YCu9Si2 [I41/amd] by r²SCAN -> calculated band gap 0.0 eV
CuK2Cs4Si2O8 [P4_2/mnm, No. 136] by r²SCAN -> bulk modulus 41 GPa
Mn4SrO8 [P2_1/c, No. 14] by r²SCAN -> volume 12 Å³ per atom
ZrSc5N6(131) surface [C2/m, No. 12] by r²SCAN -> work function 2.4 eV
MoGaGe [P3212], (11-21) surface by r²SCAN -> surface energy 1.7 J/m²
B2 FeSi, dilute solid solution of beryllium by r²SCAN -> heat of solution of Be -1.11 eV, heat of solution of Be at saturation -0.83 eV, change of volume by one atom of Be -3.8 Å³
tetragonal CoLa2O4 [I4/mmm, No. 139] by r2SCAN+U -> net magnetic moment 0.0 μB per atom
2H-NiBaO3 [P6_3/mmc, No. 194] by r²SCAN -> bulk modulus 99 GPa
CaMgSi [Pnma], (210) surface by r²SCAN -> surface energy 0.9 J/m²
orthorhombic YMnO3 [Pnma], (100) surface by r2SCAN+U -> adsorption energy of H on an anion -0.74 eV
Be3ZnTe4 [P-43m, No. 215] by r2SCAN+rVV10 -> density 5.26 g/cm³, energy above competing phases 17 meV/atom, cohesive energy 3.38 eV/atom
ordered Cs1.75Na0.25HgGeTe4 [C2, No. 5] by HSEsol -> net magnetic moment 0.0 μB per atom